Computed values

Formula & Symmetry & Functional & Result \\
\hline
CsGdZnTeSe2 & Cmcm & r²SCAN+rVV10 & average Bader charge of Cs 0.81 e; average Bader charge of Gd 1.84 e; average Bader charge of Zn 0.63 e; average Bader charge of Te -0.97 e; average Bader charge of Se -1.15 e \\
Ga5NiLu3 & P-62m & r2SCAN & average Bader charge of Lu 1.52 e; average Bader charge of Ni -0.90 e; average Bader charge of Ga -0.73 e \\
Cu5Rh5B2 & F-43m & r2SCAN & average Bader charge of Rh -0.20 e; average Bader charge of Cu 0.15 e; average Bader charge of B 0.12 e \\
Ga6ScY & P-6m2 & r2SCAN & average Bader charge of Y 1.54 e; average Bader charge of Sc 1.49 e; average Bader charge of Ga -0.50 e \\
Y8IrGe3Te4 & R-3m & r²SCAN+rVV10 & average Bader charge of Y 1.74 e; average Bader charge of Ir -2.17 e; average Bader charge of Ge -2.07 e; average Bader charge of Te -1.38 e \\
In3Mg2Ca3 & Immm & r2SCAN & average Bader charge of Ca 1.25 e; average Bader charge of Mg 1.13 e; average Bader charge of In -2.00 e \\
Na2H2Se & C2/c & r2SCAN & average Bader charge of Na 0.84 e; average Bader charge of H -0.05 e; average Bader charge of Se -1.58 e \\
RuMgBiO6 & P-31c & r2SCAN & average Bader charge of Bi 2.52 e; average Bader charge of Mg 1.78 e; average Bader charge of Ru 2.15 e; average Bader charge of O -1.08 e \\